crystal, symmetry, system, theory, remark, isotropic ²⁹Si hyperfine parameter A_iso [MHz], silicon-29 dipolar hyperfine coupling constant (A∥ − A_iso)/2 [MHz]
4H-SiC, -, "interstitial cobalt, 4H polytype, charge 0, spin 1/2, about Cs symmetry, nucleus: Si with 4 C at 1.81 to 1.89 Å, 3.79 Å from the atom with the most spin", DD-PBE0 on HSE06 geometries, this charge is never the stable one; the isotropic part lacks core polarization, -23.4, -2.59
β-Si3N4, -, "silicon-site chromium, charge +1, spin 1/2, about Cs symmetry, nucleus: Si with 4 N at 1.72 to 1.76 Å, 2.96 Å from the atom with the most spin, mean of 2 alike", hybrid DFT (HSE06), the isotropic part lacks core polarization, -18.9, -1.80
diamond cubic Si, Fd-3m, "In on Si's site next to interstitial C, charge 0, spin 1/2, about Cs symmetry, nucleus: Si with 1 C at 1.83 Å, 3 Si at 2.33 to 2.48 Å and 1 In at 2.74 Å, 1.83 Å from the atom with the most spin", r²SCAN on HSE06 geometries, "sensitive to the k-mesh; rough, as it's sensitive to the k-mesh; the isotropic part lacks core polarization", 36.1, -1.32
α-quartz SiO2, P3221, "Pb on Si's site, charge +1, spin 1/2, about C1 symmetry, nucleus: Si with 4 O at 1.58 to 1.70 Å, 1.7 Å from the atom with the most spin", DD-PBE0 on HSE06 geometries, "HSE06, which gave the structure, may spread the hole too far; the isotropic part lacks core polarization", 31.5, 0.74